{"formula": "stannite Cu2GeSe4Zn", "sg": "I-42m, tetragonal", "case": "substitutional Ta impurity at the Cu site (TaCu), 1-in-8 replacement", "xc": "r2SCAN-L", "remark": "doubtful: it includes the strain energy of another functional's geometry", "substitution energy E_sub [eV]": 1.55}
{"formula": "Cu2S3Zr", "sg": "C2/m, monoclinic", "xc": "hybrid DFT (HSE06)", "mean atomic volume [Å^3/atom]": 19.2}
{"formula": "CoFeMnSi", "sg": "F-43m, cubic", "xc": "DFT (PBEsol)", "remark": "doubtful", "energy of mixing ΔE_mix (reference states: Mn2CoSi and Fe2CoSi, both in space group F-43m) [meV/atom]": -23.95}
{"formula": "HfZr2Ti2N5", "sg": "I4mm", "case": "(110) surface, 8.9 Å film", "xc": "N12", "remark": "doubtful: it includes the strain energy of another functional's geometry", "γ_surf [J/m2]": 1.39}
{"formula": "Ni3Cu3S8", "sg": "R-3m", "case": "Li substituting for Cu (6-fold site), 1 in 6", "xc": "WC", "electronic density of states near the Fermi level (within about 0.4 eV) [states/eV per atom]": 0.642}
{"formula": "In5RhSc", "sg": "P4/mmm, tetragonal", "case": "neutral H interstitial defect (H_i), 28-atom supercell, referenced to the pure elements", "xc": "PET-OMAD-S (machine-learned potential)", "formation energy [eV]": 0.45}
{"formula": "Ge6Ir7Sc4", "sg": "Im-3m, cubic", "xc": "r2SCAN-L", "electronic density of states near the Fermi level (within about 0.4 eV) [states/eV per atom]": 0.394}
{"formula": "O3PbSn", "sg": "C2/c, monoclinic", "case": "substitutional N impurity at the O site (NO) (site 1 of 3), 1-in-24 replacement", "xc": "DFT-LDA", "net spin magnetic moment per cell [μB]": 1, "largest local magnetic moment (spin contribution) [μB]": 0.669}
{"formula": "Br2Zr", "sg": "R-3, rhombohedral", "xc": "DFT (PBEsol)", "mean atomic volume [Å^3/atom]": 26.8}
{"formula": "Cs3PS2Se", "sg": "Cm, monoclinic", "xc": "hybrid DFT (HSE06)", "theoretical density [g cm⁻³]": 3.650, "average nearest-neighbour interatomic distance [Å]": 2.732, "mean nearest-neighbor distance d_NN(S) [Å]": 2.093, "mean nearest-neighbor distance d_NN(Se) [Å]": 2.297}
{"formula": "Al2C3Nb2Ti3", "sg": "R3m, rhombohedral", "case": "substitutional Zr impurity at the Nb site (ZrNb) (site 2 of 2), 25% Zr doping", "xc": "DFT-LDA", "electronic density of states near the Fermi level (within about 0.4 eV) [states/eV per atom]": 0.373}
{"formula": "MgTaRh2", "sg": "I4/mmm", "xc": "rev-vdW-DF2", "calculated E_g [eV]": 0.00}
{"formula": "C2InMgTi4", "sg": "P-6m2, hexagonal", "xc": "DFT (PBEsol)", "electronic density of states near the Fermi level (within about 0.4 eV) [states/eV per atom]": 0.595}
{"formula": "AgCu5", "sg": "P4/mmm, tetragonal", "case": "(110) surface plane, d_slab = 7.5 Å", "xc": "DFT (PBEsol)", "γ_surf [J/m2]": 1.58}
{"formula": "Mo3S7TeW", "sg": "Pm, monoclinic", "case": "neutral S-site vacancy (VS) (site 7 of 7), 24-atom supercell, referenced to the pure elements", "xc": "r2SCAN+D3(BJ)-ATM", "formation energy [eV]": 3.49}
{"formula": "Li2PbS2Se", "sg": "Cmc21", "xc": "LAK", "reciprocal of the direction-averaged inverse hole effective mass [m_e]": 0.768}
{"formula": "Mo3Os2Te8W", "sg": "P1, triclinic", "xc": "DFT (r2SCAN)", "reciprocal of the direction-averaged inverse hole effective mass [m_e]": 0.577, "energy of mixing ΔE_mix (reference states: Mo2OsTe4 and W2OsTe4, both in space group P-1) [meV/atom]": -1.343}
{"formula": "AuBa2N2", "sg": "C2/c, monoclinic", "case": "(010) surface plane, d_slab = 4.3 Å", "xc": "hybrid DFT (HSE06)", "calculated E_g [eV]": 0.18}
{"formula": "Ge2SSe2Te", "sg": "P2_1, monoclinic", "xc": "PBEsol+D3(BJ)", "remark": "doubtful: it includes the strain energy of another functional's geometry", "formation energy from the elements [eV atom⁻¹]": -0.15}
{"formula": "Li2O", "sg": "P4_2/mnm, tetragonal", "case": "(001) surface plane, d_slab = 18.4 Å", "xc": "rev-vdW-DF2", "calculated E_g [eV]": 3.07, "measured": "bulk Li2O (Fm-3m): band gap 8.0 eV (single crystal)"}
{"formula": "InZnBr3", "sg": "P1", "case": "Ag substituting for Zn (site 1 of 2), 1 in 6", "xc": "PET-OMat-S (machine-learned potential)", "substitution energy E_sub [eV]": 1.59}
{"formula": "Al3N2Sc9", "sg": "P-3m1, trigonal", "xc": "MS-B86bl", "electronic density of states near the Fermi level (within about 0.4 eV) [states/eV per atom]": 0.763}
{"formula": "As2Ga6InP5", "sg": "R3m, rhombohedral", "case": "neutral P-site vacancy (VP) (site 5 of 5), 42-atom simulation cell", "xc": "r2SCAN+D3(BJ)-ATM", "remark": "doubtful: the moment doesn't fit the electron count, so bands are partly filled on this k-mesh", "net spin magnetic moment per cell [μB]": 0.625, "largest local magnetic moment (spin contribution) [μB]": 0.085}
{"formula": "Rh3V", "sg": "P6_3/mmc, hexagonal", "case": "(0001) surface plane, d_slab = 12.8 Å", "xc": "r2SCAN+rVV10", "γ_surf [J/m2]": 2.90}